| formula | space group | method | remark | photon energy at which the absorption coefficient reaches 1 μm⁻¹ [eV] |
|---|---|---|---|---|
| Mg2 Se1 Te1 | P3m1, trigonal | r2SCAN+rVV10 with independent particles and HSE06's gap, where absorption reaches 1 per μm | 0.49 eV above the gap | 3.15 |